Simulation summary

[r2SCAN] CuAu-I GaAlAs2, C interstitial defect, an ordered alloy (remark: the spin is unsure; a lower state may be missing): number of singly occupied orbitals in the +1 charge state = 1, number of singly occupied orbitals in the 0 charge state = 2, number of singly occupied orbitals in the -1 charge state = 1, number of singly occupied orbitals in the -2 charge state = 0.0, C site-projected magnetic moment inside the PAW augmentation sphere, defect charge +1 = 0.34 Bohr magnetons, C site-projected magnetic moment inside the PAW augmentation sphere, defect charge 0 = 0.42 Bohr magnetons
[harmonic transition-state theory on optB88-vdW//rev-vdW-DF2] the reaction NHN* → N2* + H* on Rh(111) (remark: the same calculation in rev-vdW-DF2 missed its lab check on barriers; the saddle is mainly another motion than the bond's breaking): log10 of the forward rate coefficient in s⁻¹ at 200 °C = 7.2, log10 of the forward rate coefficient in s⁻¹ at 300 °C = 8.4, log10 of the forward rate coefficient in s⁻¹ at 400 °C = 9.2, base-10 logarithm of the per-site reverse rate constant in s⁻¹ at 300 °C and unit coverages = -3.0